DFT results

Crystal; Space group; Functional; Remark; Result
tetragonal Ba-Ca-Y compound BaCa2Y; P4/mmm; GGA-PBEsol; -; "resistivity times mean free path, ρλ (mean over directions) 28.12 10⁻¹⁶ Ω m²; resistivity times mean free path, ρλ (in the basal plane) 22.97 10⁻¹⁶ Ω m²; resistivity times mean free path, ρλ (along c) 50.94 10⁻¹⁶ Ω m²; Poisson's ratio (Hill average) 0.266; longitudinal speed of sound in a polycrystal 3.237 km/s; transverse speed of sound in a polycrystal 1.829 km/s"
tetragonal Ti-Ta-Rh compound Ti2TaRh; P4/mmm; GGA-PBEsol; -; "resistivity times mean free path, ρλ (mean over directions) 8.387 10⁻¹⁶ Ω m²; resistivity times mean free path, ρλ (in the basal plane) 7.059 10⁻¹⁶ Ω m²; resistivity times mean free path, ρλ (along c) 13.45 10⁻¹⁶ Ω m²; Poisson's ratio (Hill average) 0.365"
TaRhCu2; I-4m2; GGA-PBEsol; -; "resistivity times mean free path, ρλ (mean over directions) 23.77 10⁻¹⁶ Ω m²; resistivity times mean free path, ρλ (in the basal plane) 18.47 10⁻¹⁶ Ω m²; resistivity times mean free path, ρλ (along c) 55.68 10⁻¹⁶ Ω m²; Poisson's ratio (Hill average) 0.378"
cubic Sc-Pd-Au-Sn compound ScPdAuSn; F-43m; GGA-PBEsol; -; resistivity times mean free path, ρλ (mean over directions) 12.99 10⁻¹⁶ Ω m²
rhombohedral gold tin antimonide (Au2SnSb); R3m; GGA-PBEsol; -; "resistivity times mean free path, ρλ (mean over directions) 9.741 10⁻¹⁶ Ω m²; resistivity times mean free path, ρλ (in the basal plane) 10.57 10⁻¹⁶ Ω m²; resistivity times mean free path, ρλ (along c) 8.423 10⁻¹⁶ Ω m²; Poisson's ratio (Hill average) 0.424; longitudinal speed of sound in a polycrystal 3.068 km/s; transverse speed of sound in a polycrystal 1.116 km/s"
rhombohedral barium gold silicide (Ba2AuSi); R3m; GGA-PBEsol; doubtful: two programs disagree under PBEsol; "resistivity times mean free path, ρλ (mean over directions) 25.91 10⁻¹⁶ Ω m²; resistivity times mean free path, ρλ (in the basal plane) 21.86 10⁻¹⁶ Ω m²"
tetragonal Ti-Zn-In compound TiZnIn2; P4/mmm; GGA-PBEsol; -; "resistivity times mean free path, ρλ (mean over directions) 16.40 10⁻¹⁶ Ω m²; resistivity times mean free path, ρλ (in the basal plane) 16.46 10⁻¹⁶ Ω m²; resistivity times mean free path, ρλ (along c) 16.28 10⁻¹⁶ Ω m²; Poisson's ratio (Hill average) 0.253; longitudinal speed of sound in a polycrystal 4.680 km/s; transverse speed of sound in a polycrystal 2.692 km/s"
tetragonal Zn-Y-Sn compound ZnYSn2; P4/mmm; GGA-PBEsol; -; "resistivity times mean free path, ρλ (mean over directions) 10.13 10⁻¹⁶ Ω m²; resistivity times mean free path, ρλ (in the basal plane) 9.658 10⁻¹⁶ Ω m²; resistivity times mean free path, ρλ (along c) 11.23 10⁻¹⁶ Ω m²; Poisson's ratio (Hill average) 0.326; longitudinal speed of sound in a polycrystal 3.793 km/s; transverse speed of sound in a polycrystal 1.927 km/s"
tetragonal Ta-Pt compound TaPt3; P4/mmm; GGA-PBEsol; -; "resistivity times mean free path, ρλ (mean over directions) 6.518 10⁻¹⁶ Ω m²; resistivity times mean free path, ρλ (in the basal plane) 5.219 10⁻¹⁶ Ω m²; resistivity times mean free path, ρλ (along c) 12.97 10⁻¹⁶ Ω m²; Poisson's ratio (Hill average) 0.334; longitudinal speed of sound in a polycrystal 4.434 km/s; transverse speed of sound in a polycrystal 2.216 km/s"
tetragonal ordered LaIn0.5Ga0.5; P4/mmm; GGA-PBEsol; -; "resistivity times mean free path, ρλ (mean over directions) 24.34 10⁻¹⁶ Ω m²; resistivity times mean free path, ρλ (in the basal plane) 23.98 10⁻¹⁶ Ω m²; resistivity times mean free path, ρλ (along c) 25.11 10⁻¹⁶ Ω m²; Poisson's ratio (Hill average) 0.308; longitudinal speed of sound in a polycrystal 3.570 km/s; transverse speed of sound in a polycrystal 1.880 km/s"
tetragonal Ti-Pd-Cu compound TiPdCu; I4mm; GGA-PBEsol; -; "resistivity times mean free path, ρλ (mean over directions) 14.12 10⁻¹⁶ Ω m²; resistivity times mean free path, ρλ (in the basal plane) 12.78 10⁻¹⁶ Ω m²; resistivity times mean free path, ρλ (along c) 17.88 10⁻¹⁶ Ω m²; Poisson's ratio (Hill average) 0.366"
HfAgCu; I4mm; GGA-PBEsol; -; "resistivity times mean free path, ρλ (mean over directions) 19.11 10⁻¹⁶ Ω m²; resistivity times mean free path, ρλ (in the basal plane) 14.78 10⁻¹⁶ Ω m²; resistivity times mean free path, ρλ (along c) 46.09 10⁻¹⁶ Ω m²; Poisson's ratio (Hill average) 0.400"